DFT results

| crystal | symmetry | case | functional | remark | result |
|---|---|---|---|---|---|
| HfZrO4 | Pc | N on O's site next to Ta on Hf's site, polar orthorhombic phase, Hf and Zr in alternate (001) planes, charge -1, spin 1/2, on the O site with 2 Hf and 2 Zr at a mean 2.19 Å, about C1 symmetry, nucleus: Ta with 1 N at 2.03 Å and 6 O at 2.06 to 2.35 Å, part of the defect and with the most spin | PBEsol on HSE06 geometries | - | net spin on the atom (in its Voronoi cell) 0.474 electrons |
| cubic calcium difluoride | Fm-3m | La(Ca)-H(i), charge 0, C4v symmetry, local vibrational mode: the 2nd highest of 2, 2-fold degenerate | r2SCAN | - | isotope shift of the harmonic wavenumber (D in place of the defect's H) -265.9 cm-1; harmonic H/D wavenumber ratio (D in place of the defect's H) 1.378 |
| an isolated pair of neutral Hf and Hg atoms | - | lowest electronic state found | scalar-relativistic r2SCAN | - | energy of the next electron configuration found above the lowest (1.6 Å apart) 0.63 eV; energy of the next electron configuration found above the lowest (1.8 Å apart) 0.26 eV; energy of the next electron configuration found above the lowest (2.2 Å apart) 0.16 eV; energy of the next electron configuration found above the lowest (2.4 Å apart) 0.26 eV; energy of the next electron configuration found above the lowest (2.6 Å apart) 0.19 eV; energy of the next electron configuration found above the lowest (2.8 Å apart) 0.13 eV |
| gas-phase reaction Ru(TMM)(CO)2 + GeH4 → RuH(GeH3)(TMM)(CO)2 | - | tmm: trimethylenemethane | collision theory for hard spheres 5 Å across | not checked against measurements; no saddle was found, and the real rate may be far lower; may be far slower at low pressure | log10 of an upper bound on the rate constant in cm³ molecule⁻¹ s⁻¹ (100 °C, high-pressure limit) -9.5; log10 of an upper bound on the rate constant in cm³ molecule⁻¹ s⁻¹ (200 °C, high-pressure limit) -9.5; log10 of an upper bound on the rate constant in cm³ molecule⁻¹ s⁻¹ (300 °C, high-pressure limit) -9.4; log10 of an upper bound on the rate constant in cm³ molecule⁻¹ s⁻¹ (400 °C, high-pressure limit) -9.4 |
| diamond cubic Si | Fd-3m | Cd on Si's site, net spin 2 μB at charge 0 and 1 μB at charge -1 | HISS | the spin is unsure; such barriers missed their lab check, and real ones can be far lower | Marcus capture barrier (electron capture at charge 0) 0.64 eV; Marcus capture barrier (hole capture at charge -1) 0.34 eV |
| [Ce(H3SiO4)2(OH)(H2O)4] dissolved in water | - | capped trigonal prismatic, doublet, ligand bound by 2 O, protonated at O ×6; ligand, in any protonation state: silicate | ωB97M-V/SMD//B3LYP-D4 with 12 explicit outer waters | - | total intrinsic atomic orbital charge on the outer waters 0.17 e |
| AlSb | F-43m | Ge on Al's site at the Al core of the 90° Shockley partial, Burgers vector 1/6⟨112⟩, line along ⟨110⟩, glide plane (111), core structure: glide set, with the double-period reconstruction, one defect per 17.5 Å of line | HSE06 on r2SCAN geometries | the same calculation in r2SCAN missed its lab check in Si; includes the potential of a charged line, which depends on the cell | binding energy to the dislocation (positive if they attract, charge +1) 0.99 eV |
| Si-Cl bond scission by HF in the halogen-etched Si model cluster Si(SiH3)3-Cl in water | - | 3 further explicit waters, etchant at 1 mol/L, associative path | ωB97M-V/C-PCM//B3LYP-D4 | this method missed its lab check | Gibbs energy of the first transition state relative to the separated reactants (Si-F forms and H transfer, 25 °C) 34.2 kJ/mol; Gibbs energy of the intermediate relative to the separated reactants (adduct, 25 °C) 21.5 kJ/mol; Gibbs energy of the product complex relative to the separated reactants (25 °C) 7.3 kJ/mol |